At the transition-state theory on r2SCAN+rVV10 (no better than guessing on published processes) level, the initial uptake of bis(2,4-dimethylpentadienyl)ruthenium after the inhibitor aniline (100 Pa; a layer with a one-molecule gap in each cell wherever it stays) on bare Ru(0001) versus methylated amorphous SiO2 (a model of SiOCH), with 2.8 Si-CH3 and 1.4 OH per nm² (precursor at 10 Pa) (remark: this method missed its lab check on sticking probabilities; first steps on ideal surfaces, not a film's selectivity; one patch of a glass that a learned potential made; the slab may have a lower form; this approach missed its lab check on selectivity; uptake on Ru(0001) may be too high; uptake on SiOCH is rough) shows a decadic logarithm of the uptake rate ratio r(Ru(0001))/r(SiOCH) at 150 °C of 10.8, a decadic logarithm of the uptake rate ratio r(Ru(0001))/r(SiOCH) at 250 °C of 9.5 and a decadic logarithm of the uptake rate ratio r(Ru(0001))/r(SiOCH) at 350 °C of 8.7.